Computed values

Crystal & Symmetry & System & Theory & Remark & Result \\
\hline
F occupying the oxygen site in a-InGaZnO$_4$ cooled from the melt at 3 K/ps & - & fourfold-coordinated O site, originally 1.90 Å from Ga, 1.92 and 2.01 Å from two Zn, 2.30 Å from In & HSE06 hybrid DFT & a learned potential made the glass; not checked against measurements; one site in one model & reaction energy E$_r$ for occupying the vacant O site from ½F$_2$ (charge state going from 0 to +1, electron chemical potential at the CBM, negative if downhill) -4.15 eV; reaction energy E$_r$ for occupying the vacant O site from ½F$_2$ (charge state going from +2 to +1, electron chemical potential at the CBM, negative if downhill) -3.97 eV \\
amorphous phase of In-Ga-Zn-O with 4:2:3 cation stoichiometry & - & O atom (neighbours Zn at 2.01 Å (which has 4 O), In at 2.12 Å (5 O), In at 2.21 Å (6 O), In at 2.33 Å (6 O)), defect-free, melt-quenched sample 1, broadened by 1 eV, energy scale aligned to the experimental peak of ZnO & LAK with a full core hole on r²SCAN geometries & such values missed their lab check; a learned potential made the glass & E$_{onset}$ (O K-edge, σ = 0.25 Mb) 531.62 eV; O K-edge XAS intensity-weighted average energy (IWAE, 528–548 eV) 538.09 eV; 1st peak energy in O K-XANES (of 2 peaks) 533.4 eV; O K-edge NEXAFS peak energy (2nd peak out of 2) 536.4 eV \\
hydroxylated monoclinic HfO2(-111), with 2.3 terminal OH and 2.3 bridging OH per nm² & - & reaction O-H* + O-Hf(NEt2)3* → (O)2Hf(NEt2)2* + HNEt2 (later ligand exchange; following O-H* + Hf(NEt2)4 → O-Hf(NEt2)3* + HNEt2; the grafted Hf is bonded to two O of the surface), 1.31 nm² cell & r²SCAN+rVV10 & - & Bader partial charge of the reacting oxygen atom at the transition state -1.31 e; Bader partial charge of the reacting hydrogen atom at the transition state 0.56 e; Bader partial charge of the reacting nitrogen atom at the transition state -1.23 e \\
ScAl$_7$N$_8$ & Cm & zirconium incorporated on the scandium sublattice, chemically ordered alloy & DD-RSH-CAM & a lower state may be missing; this method missed its lab check on levels & FWHM at 300 K of the luminescence from hole capture by a centre of charge 0 0.61 eV \\
amorphous phase of In-Ga-Zn-O with 2:1:1 cation stoichiometry & - & O atom (neighbours Ga at 1.82 Å (which has 4 O), In at 2.07 Å (5 O), In at 2.17 Å (5 O)), melt-quench model no. 5, without defects & r²SCAN ΔSCF & not checked against measurements; a learned potential made the glass & O 1s core-level shift (CLS) from the mean O binding energy in the pristine film 0.08 eV \\
Ga$_2$O$_3$ in the amorphous state & - & O atom (neighbours Ga at 1.84 Å (which has 4 O), Ga at 1.86 Å (4 O), Ga at 2.03 Å (5 O)), defect-free, melt-quenched sample 1, broadened by 1 eV, energy scale aligned to the experimental peak of ZnO & r²SCAN with half a core hole & such values missed their lab check; a learned potential made the glass & E$_{onset}$ (O K-edge, σ = 0.25 Mb) 532.86 eV; O K-edge XAS intensity-weighted average energy (IWAE, 528–548 eV) 539.34 eV; 1st peak energy in O K-XANES (of 3 peaks) 536.8 eV; O K-edge NEXAFS peak energy (2nd peak out of 3) 539.9 eV; hν at O K-edge XAS peak 3 of 3 545.7 eV \\
bare Cu(111) & - & trichloro(cyclopentadienyl)hafnium adsorbed on a full inhibitor layer of aniline (bound by aniline → C6H6N* + ½ H2; 5.4 per nm²), less one molecule per cell,, 1.48 nm² cell & rev-vdW-DF2//r²SCAN+rVV10 & not checked against measurements & energy of molecular adsorption, with negative values meaning bound -0.52 eV \\
fully H-covered Si(110) surface (one terminal H per first-layer Si) & - & gain peak (mostly the antisymmetric deformation of CH3 bonded to Si) in the infrared difference spectrum (after less before, reacting groups only, field normal to the surface, 20 cm-1 line width) of the step Si-H* + SiMe3(NMe2) → Si-SiMe3* + HNMe2, in-plane cell area of 1.3 nm² & r²SCAN+rVV10 & not checked against measurements; this method's intensities are noisy on Si and Ge, and weak ones by twofold or more; the product may have lower forms & IR intensity gain per cell, expressed as a single line of equal peak height 3.1 km/mol \\
wurtzite AlN & - & hydrogen interstitial paired with boron incorporated on the aluminum sublattice, q = +1 & r2SCAN meta-GGA & such values missed their lab check, which had only other elements & initial-state Al 2p core-level shift ΔE$_B$ with respect to the perfect crystal for the atom at 2.9 Å from the defect centre 0.93 eV; initial-state Al 2p core-level binding-energy shift relative to the perfect crystal, averaged over 3 atoms 3.0 Å from the defect center (3rd highest value among 3 site types at that distance) 0.35 eV; initial-state Al 2p core-level shift (ΔBE) from pristine bulk for one atom in the shell 3.0 Å from the defect center, ranked 2nd of the shell's 3 site classes by decreasing value 0.70 eV; initial-state ΔE$_B$(Al 2p), defective minus perfect crystal, for a single atom 3.0 Å from the defect centre (highest signed value of 3 site types there) 0.80 eV; initial-state Al 2p core-level shift ΔE$_B$ with respect to the perfect crystal for the atom at 3.1 Å from the defect centre 0.79 eV; ΔE$_B$(Al 2p) relative to the perfect crystal (initial state, mean of 2 atoms 3.2 Å from the defect centre) 0.58 eV \\
cassiterite (SnO$_2$) & - & chlorine interstitial, lowest-energy structure on the migration pathway & HSE06 hybrid DFT & a rival form or path lies close; not checked against measurements & charge-state +1 relaxation volume, Fermi level pinned to the valence band edge 17.2 Å3; relaxation volume ΔV$_{rel}$ of the +1 charge state, Fermi energy at the conduction band edge 26.0 Å3 \\
amorphous SiO$_2$ film surface with an areal OH density of 4.1/nm² & - & reaction O-[C4H12NSi]* + Ta(NMe2)5 → O-Ta(NMe2)4* + [C4H12NSi]NMe2 (Ta(NMe2)5 = pentakis(dimethylamido)tantalum) at a full inhibitor layer of bis(dimethylamino)dimethylsilane (bound by SiMe2(NMe2)2 + H* → SiC4H12N* + C2H7N; 2.1 per nm²), A = 1.45 nm² per cell & ωB97M-V//r²SCAN+rVV10 & not checked against measurements; one patch of a glass that a learned potential made; the slab has a lower form & energy of the adsorbed products relative to the separated reactants 0.62 eV; energy of the separated products relative to the separated reactants 0.07 eV \\
individual Ni atom on the (0001) surface of Ru & - & - & RPBE & the same calculation in r2SCAN+rVV10 missed its lab check on metal adatoms & atomic adsorption energy with respect to the isolated atom (negative means binding) -3.601 eV \\
the coincidence interface of Rh(111) with Ta-terminated WC-type TaN(0001) & - & matched at 16:13 surface cells, rotated by 13.9°, TaN strained by 1.5% and 1.5% & r²SCAN+rVV10 & the same calculation in r2SCAN missed its lab check; an idealized interface; its electronic or magnetic state is unsure & work of adhesion 6.51 J/m² \\
W$_2$C & P$\bar{3}$1m & V_C–H complex, most stable of the nonequivalent C vacancy sites & r2SCAN meta-GGA & not checked against measurements & base-10 logarithm of the number of vacancies per host atom needed to bind half of the hydrogen atoms at 100 °C -6.8; base-10 logarithm of the number of vacancies per host atom needed to bind half of the hydrogen atoms at 400 °C -3.8; base-10 logarithm of the number of vacancies per host atom needed to bind half of the hydrogen atoms at 800 °C -2.3 \\
reaction AlCpCl* → AlCl* + (Cp)* on Al/Sc-terminated Al3Sc(111) & - & - & harmonic transition-state theory on rev-vdW-DF2 & this method missed its lab check on barriers & base-10 logarithm of the forward reaction rate constant in s⁻¹ at 200 °C 8.6; base-10 logarithm of the forward reaction rate constant in s⁻¹ at 300 °C 9.2; base-10 logarithm of the forward reaction rate constant in s⁻¹ at 400 °C 9.7; log10 of the site-normalized backward rate constant in s⁻¹ at unit coverages, 300 °C 4.0 \\
InBr + Br⁻ channel of DEA to gaseous InBr$_2$ & - & - & r²SCAN-D4//ωB97X-D3(BJ) & not checked against measurements & 0 K thermochemical threshold energy -1.66 eV \\
amorphous gallium-zinc oxide (5:1 Ga:Zn) & - & Ga atom (neighbours O at 1.83, 1.85, 1.88 and 2.03 Å; nearest metal Ga at 3.01 Å; 2.77 Å from the defect) at an O vacancy (charge +2; the missing O was bonded to 3 Ga and 1 Zn; nearest metals Ga at 2.1 Å, Ga at 2.3 Å, Ga at 2.8 Å, Zn at 2.9 Å and Ga at 3.1 Å) & LAK ΔSCF on r²SCAN geometries & not checked against measurements; a learned potential made the glass; includes a lasting rearrangement of the glass; without the cell's charged background, about 0.2 eV higher per unit of positive charge & Ga 2p core-level shift (CLS) from the mean Ga binding energy in the pristine film 0.91 eV \\
clean molybdenum (110) surface & - & reaction MoCl5 → MoCl5* (between the inhibitors) at a full inhibitor layer of pivalic acid (bound by tBuCOOH → C5H9O* + O* + ½ H2; 2.6 per nm²), in-plane cell area 1.54 nm², pressure of the gas 10 Pa & transition-state theory on r²SCAN+rVV10 & not checked against measurements; from a constrained structure, not a true saddle; other bonds change too; the adsorbed precursor is ionized, so this holds only at about one per cell; the product can fall back, so it assumes a further step that takes 1 s; the top may be a constrained point on the way into the layer; with estimated vibrations & common logarithm of the net per-site reaction rate in s⁻¹ at 250 °C, competition from other reactions ignored 4.1; common logarithm of the net per-site reaction rate in s⁻¹ at 400 °C, competition from other reactions ignored 1.9; common logarithm of the net per-site reaction rate in s⁻¹ at 550 °C, competition from other reactions ignored -1.0 \\
NH adsorbed on TiN(111), with a full layer of NH in the places of the next N & - & intact molecule, surface coverage 1.08 nm^-2 & RPBE & not checked against measurements; an idealized termination; a bond of the surface opens & ΔE$_{ads}$ (negative means binding) -2.78 eV \\
a-SiCN:H with 39 at.% H (modeled as Si$_{36}$N$_{22}$C$_{28}$H$_{54}$) & - & reaction Si-CH3 + H2O → Si-OH + CH4 of one molecule with one Si-CH3 bond, scissile bond of 1.85 Å chosen to give a low-energy product, attacked Si center bearing 2 N and 2 C, departing C bearing 3 H and 1 Si, angled 108°, 110° and 114° from that bond & r²SCAN+rVV10 & barely checked against measurements; the glass is a bond-switching model; probably about 0.2 eV too low, to judge by coupled cluster on molecules & E$_{TS}$ (vs. free gas + empty glass) 2.50 eV; E$_{act}$ with respect to the molecule's most favorable state next to the bond 2.96 eV \\
non-polar orthorhombic HfO$_2$ (space group Pbcn) doped with 6.25 cat.% Fe and charge-balanced by oxygen vacancies on 1.56% of oxygen sites & - & cell and ions relaxed to zero stress, single Hf$_{30}$Fe$_2$O$_{63}$ SQS cell & r2SCAN meta-GGA & not checked against measurements & energy difference from the polar Pca2_1 phase, E − E(Pca2_1) 23.8 meV per formula unit \\
monoclinic ZrO$_2$ (P21/c) with compensating vacancies on 1.56% of the O sites and 6.25 cat.% La successively filling adjacent cation planes perpendicular to the b axis of the polar phase & - & Zr$_{30}$La$_2$O$_{63}$ supercell, zero stress & r²SCAN+rVV10 & - & ⟨ε^S⟩, static relative permittivity 20.8; minimum principal value of the static relative permittivity tensor at fixed strain 17.4; intermediate principal low-frequency dielectric constant at constant strain, ionic plus electronic 21.8; highest principal component of the static clamped-strain permittivity 23.1 \\
otherwise hydrogen-covered Si$_{0.5}$Ge$_{0.5}$(001)-(2×1) surface, epitaxially strained to the Si lattice parameter (−2.0%) & - & reaction Cl* + H* → HCl(g) (recombinative desorption) at the two atoms of one dimer (Si-Cl and Ge-H), A = 2.36 nm² per surface cell & HSE06-D3(BJ)//r²SCAN+rVV10 with a ωB97M-V cluster correction & not checked against measurements; one random arrangement of the alloy & energy of reaction to the separated products 2.68 eV \\
the reaction SiH3Br* → SiH3* + Br* on Si-terminated Mo3Si(110) & - & - & r²SCAN+rVV10//rev-vdW-DF2 & the same calculation in rev-vdW-DF2 missed its lab check; it probably has a faster way to split & forward activation barrier from the adsorbed reactant 0.13 eV; TS energy vs. gas-phase reactant -1.62 eV \\
amorphous SiO_x (x = 1.5) in a supercell of composition Si$_{44}$O$_{66}$ & - & reaction Si-O + H2O → Si-OH + H-O of one molecule with one Si-O bond, at a typical Si–O–Si linkage of 156°, breaking bond 1.6 Å, target Si bonded to 4 O, leaving O to 2 Si & r²SCAN+rVV10 & the glass is a bond-switching model; the attacked bond doesn't fully break & zero-point vibrational energy correction to the reaction energy (isolated molecule and bare glass as reactants) 0.13 eV \\
gaseous AlH2⁻ & - & singlet, anion of: aluminium dihydride & ωB97X-D3(BJ) & - & mode 1 harmonic frequency (3 modes sorted low to high) 823 cm-1; mode 2 harmonic frequency (3 modes sorted low to high) 1475 cm-1; mode 3 harmonic frequency (3 modes sorted low to high) 1482 cm-1 \\
w-Al$_{0.67}$Sc$_{0.33}$N(0001) capacitor (Mo(110) electrodes, shorted, V = 0) & - & 8 cation planes thick, ordered alloy with zigzag chains of the rarer cation, bcc Mo strained to fit the film, abrupt single-domain model, with 1 N added for each outermost cation at its top interface, polarized away from the top interface, at the interface that the polarization points toward & r²SCAN+rVV10 & not checked against measurements; an electrode reconstructed & distance between the film's outermost cation plane and the first electrode plane 2.59 angstrom; out-of-plane buckling of the electrode's atomic layer adjacent to the film 0.44 angstrom; net charge of the nearer electrode half by Bader partitioning, normalised to interface area -3.04 e/nm²; average net Bader charge of the outermost N in the film -2.21 e; furthest extent of the film's nitrogen beyond its last cation layer towards the electrode -0.28 angstrom \\
reaction TiCl4* + H* → TiCl3* + HCl* on Si/Ti-terminated C54-TiSi2(131) (axes a < b < c) & - & - & optB88-vdW//rev-vdW-DF2 & the same calculation in rev-vdW-DF2 missed its lab check; only an estimate, as no saddle converged; a reactant or product has no intact minimum & activation energy E$_a$ (reference: reactants adsorbed separately) 1.12 eV \\
O$_2$CH⁻ formation via the gas-phase ion-pair process Ag(O$_2$CH) + e → O$_2$CH⁻ + Ag⁺ + e & - & - & r²SCAN-D4//ωB97X-D3(BJ) & not checked against measurements & 0 K thermochemical threshold energy 7.44 eV \\
isolated neutral Au–Pb diatomic system & - & lowest-energy state found, zero impact parameter, as a function of c.m. collision energy & scalar-relativistic MP2 & not checked against measurements; lacks spin-orbit coupling, which matters here & apsis of the collision at 1 eV 2.025 angstrom; apsis of the collision at 3 eV 1.946 angstrom; apsis of the collision at 10 eV 1.789 angstrom; apsis of the collision at 30 eV 1.586 angstrom; apsis of the collision at 100 eV 1.322 angstrom \\
gaseous Mo(CO)5(PH3)⁻ & - & doublet, anion of: pentacarbonyl(phosphine)molybdenum & ωB97X-D3(BJ) & the ion is at best metastable & shortest Mo–C bond length (central atom to ligand) 1.961 angstrom; longest Mo(center)–C(ligand) distance 2.038 angstrom; molybdenum–phosphorus distance 2.634 angstrom; minimum bond angle θ(C–Mo–C) 90 °; maximum C-Mo-C angle 178 °; smallest C–Mo–P bond angle 89 ° \\
Ag occupying a single Si vacancy 2.6 Å below the MnP-type RhSi(011) surface with Si termination & - & axes chosen so that b < a < c & BEEF-vdW on rescaled rev-vdW-DF2 geometries & the same calculation in rev-vdW-DF2 missed its lab check on pure metals & Ag-for-Si substitution energy vs. solid silver and silicon 3.22 eV; impurity segregation energy, E(this site) − E(same site type 4.2 Å deep) -0.20 eV \\